Simulation summary

the Ni4Fe2MnTiSb4(110) surface (space group P-42m) was studied in r2SCAN, where its NH3 adsorption energy ΔE_ads in the molecular state from r2SCAN equals -1.33 eV.
Within HSE06, NdMoN3 (space group R3c) (remark: 4f levels left out) is found to have a calculated minimum direct band gap of 2.32 eV.
Within r2SCAN+rVV10, Mg3Se2S (space group I-4m2) is found to have a net spin moment of 0.00 Bohr magnetons per atom.
Within r2SCAN, LaAlN2 (space group Pnma) is found to have a net spin moment of 0.00 Bohr magnetons per atom.
Within r2SCAN, the Al3Ga2Rh4(110) surface (space group I4/mmm) is found to have an E_surf of 1.43 J/m2.
SnTi2O6 (space group P-31m) was studied in HSE06, where its ΔE_f equals -2.64 eV/atom.
Within r2SCAN+rVV10, niobium disulfide (space group P-62c) is found to have a sliding barrier ΔE_slide of 0.20 meV/Å^2 and an interlayer slip barrier (harder-to-shear interface if there are two) of 0.20 meV/Å^2.
Within r2SCAN, AuRbO2 (space group Cmcm) is found to have a net spin moment of 0.00 Bohr magnetons per atom.
Within HSE06, Hf3MgAg2Se8 (space group R-3m) is found to have a calculated E_gap of 1.05 eV.
Within r2SCAN+rVV10, NiGaF7 (space group P21/c) is found to have a net spin moment of 0.00 Bohr magnetons per atom.
Within r2SCAN+rVV10, MnW4N70O (space group P1) is found to have a ρ of 2.77 g/cm^3, an energy above the lowest-energy combination of other phases of 671 meV per atom and an energy of cohesion of 4.45 eV/atom.
Within r2SCAN, Ir2ZnS4 (space group Fd-3m) is found to have a mean atomic volume of 17.8 Å3/atom.
Within r2SCAN, Ag7GeS6 (space group P213) is found to have a ΔE_f of -0.20 eV/atom.
ScTlSe2 (space group R-3m) was studied in QSGW with the vertex, where its quasiparticle band gap from QSGW including vertex corrections equals 1.44 eV and its minimum direct band gap from QSGW with vertex corrections equals 2.19 eV.
K2BaV2(PO4)4 (space group C2/m) was studied in r2SCAN+U, where its mean atomic volume equals 13.9 Å3/atom.
Within r2SCAN, the Ga6Ag5O12(103) surface (space group I-4) is found to have an E_surf of 0.87 J/m2.
Within r2SCAN, Th2AcP3 (space group Immm) is found to have a mean atomic volume of 27.0 Å3/atom.
Within r2SCAN, the LaB2C2(001) surface (space group P4/mbm) (remark: on (001), C next to La, H to C) is found to have an adsorption energy ΔE_ads of CH4 dissociated into neighboring fragments, calculated with r2SCAN of 0.78 eV.
Within r2SCAN+U, Mg8Bi2O11 (space group P-1) is found to have a calculated E_gap of 1.78 eV.
Within r2SCAN+rVV10, SnMgAg2Se4 (space group I-42m) is found to have a mean atomic volume of 27.0 Å3/atom.
Within r2SCAN, Cd2Fe3Ti4 (space group I4/mmm) is found to have a modulus of elasticity in shear of 38 GPa and an elastic modulus of 100 GPa.
Within r2SCAN+rVV10, Ti2AlRbN4 (space group R-3m) is found to have a ΔE_f of -1.40 eV/atom.
Within PBEsol, Zr2CuN2S2 (space group P2/m) is found to have a ΔE_f of -1.28 eV/atom.
B3AsO6 (space group P212121) was studied in r2SCAN, where its net spin moment equals 0.00 Bohr magnetons per atom.